{"formula": "InPS4", "sg": "I-4", "xc": "r2SCAN", "formation energy [eV per atom]": -0.49}
{"formula": "YFe2Si2", "sg": "I4/mmm", "xc": "r2SCAN", "volume [Å³ per atom]": 15.6}